Computed values

oxygen vacancy (V_O) close to the interface between amorphous Al₂O₃ and amorphous InGaZn₄O₇, 0.2 Å into the amorphous InGaZn4O7 from interface 2, at a site bonded to 1 Al + 1 In + 1 Zn
functional: TASK
remark: one site in one model; a metastable level in HSE06; the glass itself may hold the carrier; the same calculation in HSE06 missed its lab check
thermodynamic transition level ε(+1/0) relative to the valence band maximum of amorphous InGaZn₄O₇: 1.66 eV

RuAl (space group Pm3̄m), randomly distributed Al vacancies, 2.8 per 100 lattice sites, or 6% of the Al sites
functional: r²SCAN on PBEsol geometries
remark: run without spin, though such a defect may be magnetic
Fermi-level DOS per atom: 0.80 states/(eV atom)

alpha-quartz SiO₂, vanadium-on-Si substitution, charge 0, spin 1/2, about C2 symmetry, nucleus: O with 2 Si at 1.61 Å, 3.99 Å from the atom with the most spin, mean of 2 alike
functional: DD-PBE0 on HSE06 geometries
isotropic ¹⁷O hyperfine constant A_iso: -0.23 MHz
¹⁷O dipolar hyperfine coupling T (A∥ = a_iso + 2T): -0.17 MHz
¹⁷O nuclear quadrupole coupling e²Qq/h: -5.35 MHz
net spin within the atom's Voronoi cell: 0.000 electrons

CH3N(C)CH2 adsorbed on W(110)
functional: rev-vdW-DF2
q_ads (Bader): -1.25 e
work function change upon adsorption at one adsorbate per 1.14 nm²: -0.54 eV
upper end of the adsorbate's harmonic vibrational spectrum: 3042 cm-1